First-principles data

crystal	space group	system	method	remark	result
IrSr	P63/mmc, hexagonal	-	r2SCAN+rVV10	-	nearest-neighbour spacing d(Ir–Ir) 2.49 angstrom; dNN(Sr–Ir) 3.21 angstrom
SnHgEu	P63mc, hexagonal	-	r2SCAN meta-GGA	-	d(log moment)/d(log volume) -0.01; bulk modulus 45.4 GPa
CH5PO3N2	P-1, triclinic	-	r2SCAN+rVV10	-	enthalpy of formation -0.96 eV per atom
Cr2BiGeO8	Cmmm, orthorhombic	-	r2SCAN+U	-	optical dielectric constant (real part, 633 nm) 6.0; Im(ε) at 633 nm 1.4
K2GeTeO6	R3, rhombohedral	-	r2SCAN meta-GGA	-	energy spacing of the two uppermost valence bands 0.02 eV
MnMgCl6	C2, monoclinic	-	r2SCAN+U+rVV10	-	elastic constant C46 -0.6 GPa
InTaRu2	P4/mmm, tetragonal	-	r2SCAN meta-GGA	metallic, and in good metals electrons carry most of the heat	ratio of bulk to shear moduli (K/G) 2.16; longitudinal sound velocity 5.28 km s⁻¹; vt 2.83 km s⁻¹; vm 3.16 km s⁻¹; θD 372 K; minimum lattice contribution to the thermal conductivity 0.95 W/(m K)
OsPbBr6	C2/c, monoclinic	recoil-free γ-ray resonance absorption by osmium-189	r2SCAN+rVV10	-	δ(Os) relative to the ¹⁸⁹Ir source 1.03 mm/s
Cd2Rb2TeSe2	C2/m, monoclinic	-	r2SCAN+rVV10	-	enthalpy of formation -0.95 eV per atom
PtRh2Fe	I-4m2, tetragonal	-	r2SCAN meta-GGA	metallic, and in good metals electrons carry most of the heat	ratio of bulk to shear moduli (K/G) 2.18; longitudinal sound velocity 5.32 km s⁻¹; vt 2.84 km s⁻¹; vm 3.17 km s⁻¹; θD 393 K; minimum lattice contribution to the thermal conductivity 1.1 W/(m K)
RbVBP2O9H	P21/c, monoclinic	-	r2SCAN+U	-	n(B 2p) per atom summed over filled states 1.1; centre of gravity of the occupied B 2p states with respect to the top of the valence band -8.41 eV; n(P 3p) per atom summed over filled states 1.1; centre of gravity of the occupied P 3p states with respect to the top of the valence band -6.96 eV; n(O 2p) per atom summed over filled states 5.0; centre of gravity of the occupied O 2p states with respect to the top of the valence band -4.75 eV
Mg2Te2O7	Cm, monoclinic	-	r2SCAN meta-GGA	elastically unstable	elastic constant C44 -2.3 GPa; elastic constant C55 47.3 GPa; elastic constant C66 33.0 GPa; elastic constant C15 2.9 GPa; elastic constant C25 15.0 GPa; elastic constant C35 -2.2 GPa